Computed values

1. RhNb₂Te₄ in C2/m: r²SCAN Im ε_inter at ħω = 0.5 eV 41, Im ε_inter at ħω = 0.75 eV 24, Im ε_inter at ħω = 1 eV 20, Im ε_inter at ħω = 1.25 eV 20, Im ε_inter at ħω = 1.5 eV 16, Im ε_inter at ħω = 2 eV 15